Calculated properties

- Rb-Au-Bi compound Rb$_{2}$AuBi [Cmcm], (1 0 0) surface: r2SCAN+rVV10 ionization potential 1.8 eV